Computed values

Within r²SCAN, orthorhombic Sc5Ga13 (Cmmm) is found to have a crystal density of 6.09 g/cc, an energy above the lowest-energy combination of other phases of 13 meV/atom, a cohesive energy (E_coh) of 3.71 eV/atom and a Fermi-level density of states of 0.34 per eV per atom. Within optB86b-vdW, AgCNO (Cmcm) is found to have a mean atomic volume of 15.2 Å³ per atom. Within r2SCAN+U, cubic K2CoPdF6 (Fm-3m) is found to have a crystal density of 4.10 g/cc. Within r²SCAN, orthorhombic CsCuZn2Se3 (P222_1) is found to have a theoretical energy gap of 2.11 eV. Within GGA-PBE, triclinic MnHfTa2O6 (P1) is found to have a magnetic moment per atom of 0.30 Bohr magnetons per atom. MgMnO3 (R-3) was studied in GGA-PBE, where its mean atomic volume equals 9.9 Å³ per atom. hexagonal CsZnBi (P6_3/mmc) was studied in r2SCAN+rVV10, where its mean atomic volume equals 38.2 Å³ per atom. Within r2SCAN+rVV10, IrTeCl (P-3m1) is found to have a ΔHf of -0.45 eV/atom. monoclinic SrMoO3 (strontium molybdate(IV)) (C2/m) was studied in r2SCAN+U, where its crystal density equals 5.99 g/cc and its energy above the lowest-energy combination of other phases equals 8 meV/atom. As measured, SrMoO3 (perovskite, Pm-3m) has a density of 6.12 g/cm³ (from unit-cell volume). Within GGA-PBEsol, orthorhombic CaFe2AsN (Cmcm) is found to have a magnetic moment per atom of 0.00 Bohr magnetons per atom. Within a test of r2SCAN+U's magnetic order (no splitting calculated), tetragonal Mn2PtO6 (P4_2/mnm) is found to have a HSE06 mean altermagnetic band splitting of 0.000 eV. Within HSE06, RbZn4GaAs4 (I-4m2) is found to have a theoretical Eg^dir of 0.66 eV.